DFT results

Compound; Case; Theory; Remark; Result
a-HfO2 with an OH site density of 6.7 sites/nm²; "reaction [C6H6N]* + HfCp(OMe)3 → OMe* + [C6H6N]Hf(C5H5)(OMe)2 (HfCp(OMe)3 = (cyclopentadienyl)trimethoxohafnium) at a full inhibitor layer of aniline (bound by aniline + OH* → C6H6N* + H2O; 4.2 per nm²), less one molecule per cell,, A = 1.19 nm², P = 10 Pa"; transition-state theory on r2SCAN+rVV10; "not checked against measurements; from a constrained structure, not a true saddle; in the adsorbed product the ligand only bridges to the surface; one patch of a glass that a learned potential made; the products lie above the transition state; with estimated vibrations"; "log10 of the net rate per site in s⁻¹, ignoring competing reactions (150 °C) -9.7; log10 of the net rate per site in s⁻¹, ignoring competing reactions (250 °C) -9.7; log10 of the net rate per site in s⁻¹, ignoring competing reactions (350 °C) -9.7"
bare W(110); "tetrakis(dimethylamido)hafnium adsorbed on a full inhibitor layer of pinacolborane (bound by HBpin → BC6H12O2* + ½ H2; 2.7 per nm²), 1.48 nm² cell"; transition-state theory on r2SCAN+rVV10; "not checked against measurements; with estimated vibrations"; "Arrhenius activation energy of molecular desorption (250 °C) 0.65 eV; log10 of the prefactor of molecular desorption in s⁻¹ (250 °C) 19.1; log10 of the rate constant of molecular desorption in s⁻¹ (150 °C) 11.3; log10 of the rate constant of molecular desorption in s⁻¹ (250 °C) 12.8"
TiN(111) + 1 ML O (next-layer N sites) + 1/3 ML H (on O); reaction O-H* + Mo(C6H6)2 → O-Mo(C6H6)(C6H6·H)*, 0.93 nm² supercell; optB88-vdW//r2SCAN+rVV10; "not checked against measurements; a structure isn't fully relaxed"; reaction energy (from the separated reactants to the adsorbed products, with the surface annealed) -0.04 eV
SiO2(101) (α-cristobalite, NH2 coverage 4.9 nm⁻²); bis(cyclopentadienyl)ruthenium adsorbed, 1.63 nm² supercell; transition-state theory on rev-vdW-DF2//r2SCAN+rVV10; "not checked against measurements; the slab has a lower form; the surface is metastable, as it has a lower form"; "Arrhenius activation energy of molecular desorption (250 °C) 0.56 eV; log10 of the rate constant of molecular desorption in s⁻¹ (150 °C) 9.7; log10 of the rate constant of molecular desorption in s⁻¹ (250 °C) 11.0; log10 of the rate constant of molecular desorption in s⁻¹ (350 °C) 11.8; log10 of the rate constant of molecular desorption in s⁻¹ (450 °C) 12.4"
bare Cu(100); "reaction [C6H6N]* + Ru(EtCp)2 → EtCp* + [C6H6N]Ru(EtCp) (Ru(EtCp)2 = bis(ethylcyclopentadienyl)ruthenium) at a full inhibitor layer of aniline (bound by aniline → C6H6N* + ½ H2; 3.9 per nm²), 1.01 nm² cell"; r2SCAN+rVV10; "not checked against measurements; a surface atom is drawn up, over an unknown barrier"; reaction energy (from the separated reactants to the separated products) 3.31 eV
Mo(110) with a (2×1) overlayer of 0.5 ML O in threefold hollow sites; "reaction [C4H9S]* + MoCl5 → Cl* + [C4H9S]MoCl4* at a full inhibitor layer of butanethiol (bound by BuSH → C4H9S* + ½ H2; 5.0 per nm²), less one molecule per cell,, A = 1.82 nm², P = 10 Pa"; transition-state theory on optB88-vdW//r2SCAN+rVV10; "not checked against measurements; each molecule is taken to wait as the bound ion; from a constrained structure, not a true saddle; the adsorbed precursor is ionized, so this holds only at about one per cell; the product can fall back, so it assumes a further step that takes 1 s; the reference layer relaxed to a lower form; the top may be a constrained point on the way into the layer; with estimated vibrations"; "log10 of the net rate per site in s⁻¹, ignoring competing reactions (250 °C) -2.2; log10 of the net rate per site in s⁻¹, ignoring competing reactions (400 °C) -4.2; log10 of the net rate per site in s⁻¹, ignoring competing reactions (550 °C) -6.0"
amorphous WO3 with an OH density of 4.1 nm⁻², as a model of native W oxide; reaction Mo(PhEt)2 → Mo(PhEt)* + PhEt (Mo(PhEt)2 = bis(ethylbenzene)molybdenum), 1.46 nm² supercell; optB88-vdW//r2SCAN+rVV10; "not checked against measurements; one patch of a glass that a learned potential made"; reaction energy (from the separated reactants to the separated products) -0.63 eV
0.25 ML O(hcp)/Ru(0001) in the (2×2) phase; "reaction Hf(OtBu)4 → C16H35HfO4* + H* (by C-H scission, on the surface's metal atoms; Hf(OtBu)4 = tetrakis(tert-butoxo)hafnium), A = 1.76 nm², P = 10 Pa"; transition-state theory on rev-vdW-DF2//r2SCAN+rVV10; "this method missed its lab check on sticking probabilities; other bonds change too; with estimated vibrations"; log10 of the reverse rate constant in s⁻¹ (250 °C) 6.8
β-Si3N4(0001) with 6.0 Si-H/nm² and 6.0 NH/nm²; MoCl5 adsorbed, 1.50 nm² supercell; transition-state theory on ωB97M-V//r2SCAN+rVV10; "not checked against measurements; includes a rearrangement of the surface; the adsorbed molecule has a nearly broken bond"; "Arrhenius activation energy of molecular desorption (250 °C) 1.75 eV; log10 of the rate constant of molecular desorption in s⁻¹ (150 °C) -3.3; log10 of the rate constant of molecular desorption in s⁻¹ (250 °C) 0.7; log10 of the rate constant of molecular desorption in s⁻¹ (350 °C) 3.4; log10 of the rate constant of molecular desorption in s⁻¹ (450 °C) 5.3"
H/Ge(100)-(2×1) at one H per dimer atom; HfCl4 adsorbed, 1.28 nm² supercell; transition-state theory on ωB97M-V//r2SCAN+rVV10; not checked against measurements; "Arrhenius activation energy of molecular desorption (250 °C) 0.57 eV; log10 of the rate constant of molecular desorption in s⁻¹ (150 °C) 9.5; log10 of the rate constant of molecular desorption in s⁻¹ (250 °C) 10.8; log10 of the rate constant of molecular desorption in s⁻¹ (350 °C) 11.7; log10 of the rate constant of molecular desorption in s⁻¹ (450 °C) 12.3"